## low-density non-crystalline InGaZnO₄ (mass density 5.53 g/cm³), In atom (bonded to 6 O; 2.56 Å from the defect) at interstitial H (charge -1; as a hydroxyl; nearest metals In at 2.6 Å, In at 2.7 Å, In at 2.9 Å, Ga at 3.1 Å and In at 3.3 Å)
LAK on r²SCAN geometries results
remark: such values missed their lab check, which had only other elements; a learned potential made the glass; metals trap two of the electrons, and in HSE06 such forms are almost never as stable as charge +1
¹¹⁵In nuclear quadrupole coupling constant (C_Q): -155 MHz

## amorphous In-Ga-Zn oxide (In:Ga:Zn = 5:1:6), In atom (bonded to 5 O; to 6 O without the defect; 2.56 Å from the defect) at an O vacancy holding two H (charge +2; as one H on metal and a hydroxyl; the missing O was bonded to 1 In, 1 Ga and 1 Zn; nearest metals Zn at 1.7 Å, Ga at 2.0 Å, In at 2.8 Å, Zn at 3.3 Å and Zn at 3.3 Å)
r2SCAN results
remark: such values missed their lab check, which had only other elements; a learned potential made the glass
¹¹⁵In nuclear quadrupole coupling constant (C_Q): -94 MHz
electric-field-gradient (EFG) asymmetry η: 0.89